| Formula | System | Method | Remark | Reacting Si-Cl distance at the transition state [Å] | Reacting Hf-O distance at the transition state [Å] | Reacting Si-O distance at the transition state [Å] | Reacting Hf-Cl distance at the transition state [Å] |
|---|---|---|---|---|---|---|---|
| amorphous HfO2 with 6.7 OH per nm² | reaction O-[C3H9Si]* + HfCpCl3 → O-Hf(C5H5)Cl2* + [C3H9Si]Cl (HfCpCl3 = trichloro(cyclopentadienyl)hafnium) at a full inhibitor layer of (dimethylamino)trimethylsilane (bound by SiMe3(NMe2) + H* → SiC3H9* + C2H7N; 2.5 per nm²), 1.19 nm² cell | r2SCAN+rVV10 | one patch of a glass that a learned potential made | 2.37 | 2.05 | 2.04 | 2.59 |